crystal, space group, case, method, remark, result
ordered NbW0.5Mo0.5, P4/mmm, "(110) face, 6.8 Å thick film", GGA-PBEsol, -, WF 4.70 eV
dicalcium nitride, R-3m, "neutral interstitial oxygen, cell size N_atoms = 36", DFT-LDA, -, average DOS within approximately ±0.4 eV of the Fermi level 0.287 states/eV per atom
K2MnGeF6, R-3, "(10-10) surface, 7.0 Å film", HSE, -, ionization potential (IP) 5.77 eV
BiSn2Zn, R3m, "(11-20) face, 8.7 Å thick film", DFT-LDA, doubtful: it includes the strain energy of another functional's geometry, surface energy γ 0.51 J/m^2
Pt2SSe2Te, Pm, -, HSE06+D3(BJ), -, average DOS within approximately ±0.4 eV of the Fermi level 0.186 states/eV per atom
SSe2Y2, Immm, "(010) face, 8.4 Å thick film", WC, doubtful: it includes the strain energy of another functional's geometry, surface energy γ 0.47 J/m^2
Mg5Zn4, I4/mmm, "(100) face, 13.1 Å thick film", HSE, -, average DOS within approximately ±0.2 eV of the Fermi level 0.354 states/eV per atom
ordered Sc0.6Ga0.4N, -, "(001)-oriented slab, roughly 8 Å in thickness, a {110} face of the cubic parent, outermost nitrogen substituted with arsenic", r²SCAN, -, average DOS within approximately ±0.2 eV of the Fermi level 0.257 states/eV per atom
Ir2PtGe4, C2/m, "(001) surface, 16.9 Å film", PET-OMat-S (machine-learned potential), -, surface energy γ 1.15 J/m^2
corundum-type In2O3, R-3c, "Sr substituting for In, 1 in 16", mBEEF, -, total magnetic moment per cell 0.998 μ_B; maximum local spin moment 0.118 μ_B
CuGd, -, "(110)-oriented slab, thickness ≈ 12 Å", GGA-PBEsol, -, WF 3.14 eV
Ag2In3La3Rh, P31m, "neutral lanthanum vacancy, cell size N_atoms = 27", GGA-PBEsol, -, average DOS within approximately ±0.4 eV of the Fermi level 0.819 states/eV per atom
cadmium cyanamide, R-3m, -, M08-SO, -, calculated maximum gap around the Fermi energy 5.969 eV; calculated ε(lowest unoccupied) − ε(highest occupied) 5.969 eV
AsB4BiPSb, Pm, -, HSE, -, Sb–neighbour distance averaged over the 4 closest atoms 2.220 Å; Bi–neighbour distance averaged over the 4 closest atoms 2.269 Å
AgGa6Sn, P4/mmm, "neutral Sn vacancy, 32-atom cell, from the pure elements", AM05, doubtful: it includes the strain energy of another functional's geometry, E_form 0.69 eV
Al2AuMg8, Immm, "(001) face, 21.4 Å thick film", r²SCAN, -, average DOS within approximately ±0.2 eV of the Fermi level 0.362 states/eV per atom